DFT results

| Compound | Theory | Remark | Result |
|---|---|---|---|
| the reaction cyclo[C(C(CH)(CH3))CHCHC(CH3)(O)CHCH]* + O* → cyclo[C(C(CH)(CH3))CCHC(CH3)(O)CHCH]* + OH* on Ru(10-11) | harmonic transition-state theory on optB88-vdW//rev-vdW-DF2 | the same calculation in rev-vdW-DF2 missed its lab check on barriers | base-10 logarithm of the per-site forward rate constant in s⁻¹ at 200 °C and unit coverages -2.2; base-10 logarithm of the per-site forward rate constant in s⁻¹ at 300 °C and unit coverages 0.4; base-10 logarithm of the per-site forward rate constant in s⁻¹ at 400 °C and unit coverages 2.3; log10 of the backward rate constant in site⁻¹ s⁻¹ at 300 °C and unit coverages 1.4 |
| conversion of adsorbed CH3CH(CH3)NC(CH3)NC(CH2)CH2 and adsorbed oxygen into adsorbed CH3C(CH3)NC(CH3)NC(CH2)CH2 and adsorbed OH on Cu(111) | harmonic transition-state theory on RPBE//rev-vdW-DF2 | - | base-10 logarithm of the per-site forward rate constant in s⁻¹ at 200 °C and unit coverages 4.8; base-10 logarithm of the per-site forward rate constant in s⁻¹ at 300 °C and unit coverages 6.2; base-10 logarithm of the per-site forward rate constant in s⁻¹ at 400 °C and unit coverages 7.2; log10 of the backward rate constant in site⁻¹ s⁻¹ at 300 °C and unit coverages 2.4 |
| SiClI(ads) → SiI(ads) + Cl(ads) on Si-terminated CoSi2(111) | harmonic transition-state theory on RPBE//rev-vdW-DF2 | - | lg(k_fwd/s⁻¹) at 200 °C 5.5; lg(k_fwd/s⁻¹) at 300 °C 6.8; lg(k_fwd/s⁻¹) at 400 °C 7.7; log10 of the backward rate constant in site⁻¹ s⁻¹ at 300 °C and unit coverages 6.0 |
| dissociation step *Rh(C2H5)(PF3)2 → *Rh(PF3)2 + *C2H5 on the (111) facet of Rh | harmonic transition-state theory on optB88-vdW//rev-vdW-DF2 | the same calculation in rev-vdW-DF2 missed its lab check on barriers | lg(k_fwd/s⁻¹) at 200 °C 8.1; lg(k_fwd/s⁻¹) at 300 °C 8.9; lg(k_fwd/s⁻¹) at 400 °C 9.5; log10 of the backward rate constant in site⁻¹ s⁻¹ at 300 °C and unit coverages 8.9 |